Calculated properties

compound, symmetry, functional, remark, result
Fe3PbSi2, P-6m2, RPA@PBEsol, doubtful: it includes the strain energy of another functional's geometry, ΔEf 0.14 eV atom⁻¹
Zn3Be3Se5Te, P3m1, r²SCAN+SOC, -, direction-averaged hole mass mh (harmonic mean) 0.360 m0